Computed values

DFT-HSE06 predicts that Al2 Bi1 P1 in I4̄2d, tetragonal has a heat of formation of -0.33 eV/atom.
optB86b-vdW predicts that In1 N1 Pb1 in P4/nmm, tetragonal has a heat of formation of 0.39 eV/atom.
PET-OMat-S (machine-learned potential) predicts that W3IrPt2 in P4/mmm has a heat of formation of -0.23 eV/atom.
DFT (LDA) gives Mg2S3O in P21 a heat of formation of -1.34 eV/atom.